Calculated properties

compound & symmetry & functional & density of states within about 0.2 eV of the Fermi energy [states/eV per atom] \\
\hline
Mg3Hg2O5 & Immm & revTPSS & 0.121 \\